{"formula": "rutile-type TiO2 with 2 substitutional B on the Ti sublattice and 1 vacancy on the O sublattice per 8-formula-unit cell", "case": "lowest in energy of the configurations sampled, zero-stress P1 structure, undistorted rutile axes a ≤ b, monodomain at 0 K with strain held fixed", "xc": "GGA-PBEsol", "remark": "the same calculation in r2SCAN+rVV10 missed its lab check; the rutile cell is probably only metastable; the cell is polar, so this may be a frozen ferroelectric's response; undoped rutile TiO2 comes out much too soft", "lowest principal static k-value": 29.3, "intermediate principal static relative permittivity": 31.0, "largest principal zero-frequency dielectric constant": 42.5}
{"formula": "rutile-type TiO2 with 2 substitutional Al on the Ti sublattice and 1 vacancy on the O sublattice per 16-formula-unit cell", "case": "most stable candidate in the search, 0% biaxially strained (001) layer with Cm symmetry, rutile prototype axes with b ≥ a, monodomain at 0 K with no strain relaxation", "xc": "GGA-PBEsol", "remark": "the same calculation in r2SCAN+rVV10 missed its lab check; functionals disagree over twofold along one direction; functionals disagree on whether it's polar; the cell is polar, so this may be a frozen ferroelectric's response; undoped rutile TiO2 comes out much too soft", "lowest principal static k-value": 71.2, "intermediate principal static relative permittivity": 152, "largest principal zero-frequency dielectric constant": 284}
{"formula": "perovskite SrTiO3 with 2 interstitial H and 1 Sr vacancy in 8 formula units", "case": "lowest arrangement found, stress-free, space group Pm, pseudocubic axes a ≤ b ≤ c, single domain at 0 K and fixed strain", "xc": "GGA-PBEsol", "remark": "the same calculation in r2SCAN+rVV10 missed its lab check; the cell is polar, so this may be a frozen ferroelectric's response; omits the quantum motion that keeps real SrTiO3 non-polar", "lowest principal static k-value": 37.5, "intermediate principal static relative permittivity": 119, "largest principal zero-frequency dielectric constant": 211}
{"formula": "anatase TiO2 supercell of 16 formula units with 1 Ti replaced by Ba and 2 H added interstitially", "case": "most stable ordering identified (C2), optimized at zero stress, undistorted anatase axes labeled so that a ≤ b, single-domain state at 0 K and fixed strain", "xc": "r2SCAN+rVV10 with PBEsol's Born charges and ε∞", "remark": "this method missed its lab check", "lowest principal static k-value": 28.2, "intermediate principal static relative permittivity": 41.6, "largest principal zero-frequency dielectric constant": 42.9}
{"formula": "rutile TiO2 with 3 Sn for Ti in 8 formula units", "case": "one quasi-random cell, stress-free, space group Imm2, the ideal rutile cell's axes a ≤ b, single domain at 0 K and fixed strain", "xc": "r2SCAN+rVV10 with PBEsol's Born charges and ε∞", "remark": "this method missed its lab check; functionals give different space groups; the cell is polar, so this may be a frozen ferroelectric's response; undoped rutile TiO2 comes out much too soft", "lowest principal static k-value": 45.4, "intermediate principal static relative permittivity": 51.7, "largest principal zero-frequency dielectric constant": 53.6}
{"formula": "periodic stack of TiO2 and SiO2 (100) layers sharing one rutile lattice", "case": "alternating 3 and 3 cation planes, relaxed to zero stress, space group P2/m, ideal rutile axes, single-domain response at constant strain and 0 K", "xc": "LDA", "remark": "the same calculation in r2SCAN+rVV10 missed its lab check; undoped rutile TiO2 comes out much too soft", "lowest principal static k-value": 21.3, "intermediate principal static relative permittivity": 30.3, "largest principal zero-frequency dielectric constant": 79.3}
{"formula": "perovskite-structured SmScO3", "case": "Pnma, relaxed to zero stress, pseudocubic a ≤ b ≤ c, monodomain, T = 0 K, strain held fixed", "xc": "LDA", "lowest principal static k-value": 21.4, "intermediate principal static relative permittivity": 24.3, "largest principal zero-frequency dielectric constant": 25.2}
{"formula": "perovskite-structured SrTiO3", "case": "stress-free, space group Cc, pseudocubic axes a ≤ b ≤ c, single domain at 0 K and fixed strain", "xc": "r2SCAN+rVV10 with PBEsol's Born charges and ε∞", "remark": "this method missed its lab check; functionals disagree on whether it's polar; the soft mode is very sensitive to the pseudopotentials; the cell is polar, so this may be a frozen ferroelectric's response; its symmetry isn't settled; omits the quantum motion that keeps real SrTiO3 non-polar", "lowest principal static k-value": 337, "intermediate principal static relative permittivity": 580, "largest principal zero-frequency dielectric constant": 1040}
{"formula": "rutile cell of 8 TiO2 formula units with 2 Ti replaced with Y and 2 Li inserted interstitially", "case": "lowest arrangement found, stress-free, space group Ima2, the ideal rutile cell's axes a ≤ b, single domain at 0 K and fixed strain", "xc": "GGA-PBEsol", "remark": "the same calculation in r2SCAN+rVV10 missed its lab check; functionals disagree over twofold along one direction; functionals disagree on how polar it is; the cell is polar, so this may be a frozen ferroelectric's response; undoped rutile TiO2 comes out much too soft", "lowest principal static k-value": 22.6, "intermediate principal static relative permittivity": 50.0, "largest principal zero-frequency dielectric constant": 51.5}
{"formula": "perovskite (BaTiO3)_8 containing 1 Ti-site Ga and 1 O-site F", "case": "lowest-energy configuration found, relaxed at zero stress, space group Cm, pseudocubic axes a ≤ b ≤ c, single domain, clamped, 0 K", "xc": "LDA", "remark": "the same calculation in r2SCAN+rVV10 missed its lab check; a very soft mode makes the permittivity uncertain along one axis; functionals disagree over twofold along one direction; the cell is polar, so this may be a frozen ferroelectric's response", "lowest principal static k-value": 34.4, "intermediate principal static relative permittivity": 333, "largest principal zero-frequency dielectric constant": 540}
{"formula": "perovskite-structured CdSnO3", "case": "Pnma, relaxed to zero stress, pseudocubic a ≤ b ≤ c, monodomain, T = 0 K, strain held fixed", "xc": "GGA-PBEsol", "remark": "a very soft mode makes the permittivity uncertain along one axis; the gap is narrow, which makes responses unsure", "lowest principal static k-value": 16.1, "intermediate principal static relative permittivity": 16.8, "largest principal zero-frequency dielectric constant": 108}
{"formula": "perovskite (SrTiO3)_4 containing 1 Sr-site La and 1 Ti-site Al", "case": "minimum-energy arrangement among those tried, (001) film, biaxial in-plane strain = +3%, P1, pseudocubic coordinates with a ≤ b, monodomain, strain clamped, T = 0 K", "xc": "LDA", "remark": "the same calculation in r2SCAN+rVV10 missed its lab check; for one orientation of the dopants; the cell is polar, so this may be a frozen ferroelectric's response; omits the quantum motion that keeps real SrTiO3 non-polar", "lowest principal static k-value": 42.6, "intermediate principal static relative permittivity": 86.5, "largest principal zero-frequency dielectric constant": 120}